crystal & space group & system & theory & remark & substitution energy [eV] \\
\hline
Hf3InN4 & Pm-3m, cubic & substitutional Zr impurity at the Hf site, sublattice concentration 1/24 & PBE & doubtful: it includes the strain energy of another functional's geometry & -0.1 \\
3C-carborundum & F-43m, cubic & substitutional Al impurity at the Si site, sublattice concentration 1/16 & PET-OMat-S (machine-learned potential) & - & 1.4 \\